{"compound": "Cl-terminated Si(001)-(2×1) with one subsurface Ge atom directly below the reaction site", "system": "reaction SiCl2(g) + Cl* → SiCl3* (insertion in a surface bond) at a surface Si atom, 2.36 nm² cell", "method": "rev-vdW-DF2//r²SCAN+rVV10", "remark": "not checked against measurements", "activation energy from the adsorbed state [eV]": 0.36, "ETS relative to separated reactants [eV]": 0.11, "activation energy for the back reaction [eV]": 1.43, "energetic span of the reaction path (largest rise from any state to a later one) [eV]": 0.36}